Calculated properties

formula  symmetry  system  functional  result
ZnBa₂O₃  C2/c  -  r²SCAN  mean linear expansion coefficient α at 100 K 8.3 ×10⁻⁶ K⁻¹; mean linear expansion coefficient α at 200 K 11.7 ×10⁻⁶ K⁻¹; mean linear expansion coefficient α at room temperature 13.0 ×10⁻⁶ K⁻¹; mean linear expansion coefficient α at 400 K 13.5 ×10⁻⁶ K⁻¹; mean linear expansion coefficient α at 500 K 13.8 ×10⁻⁶ K⁻¹; mean linear expansion coefficient α at 700 K 14.1 ×10⁻⁶ K⁻¹
ordered Cr₂Se₁.₅S₁.₅  R3  absolute temperature 600 K  r²SCAN  third-order force as a percentage of the second-order force for classical thermal displacements 23; percent of heat-carrying phonon scattering due to four-phonon processes 6; Wigner coherence term as a percentage of total κ_L 4